Simulation summary

Within DFT (r2SCAN), Sr2CaPt4Ga3 (P-4m2) is found to have a PDOS(E_F) of strontium 4d orbitals per eV per atom of Sr of 0.36, a PDOS(E_F) of calcium 3d orbitals per eV per atom of Ca of 0.27, a PDOS(E_F) of platinum 5d orbitals per eV per atom of Pt of 0.35, a PDOS(E_F) of gallium 4s orbitals per eV per atom of Ga of 0.058 and a PDOS(E_F) of gallium 4p orbitals per eV per atom of Ga of 0.53.

Sr2Pd3Bi3 (Immm) was studied in r²SCAN+rVV10, where its PDOS(E_F) of strontium 4d orbitals per eV per atom of Sr equals 0.20, its PDOS(E_F) of palladium 4d orbitals per eV per atom of Pd equals 0.22, its PDOS(E_F) of bismuth 6s orbitals per eV per atom of Bi equals 0.028 and its PDOS(E_F) of bismuth 6p orbitals per eV per atom of Bi equals 0.36.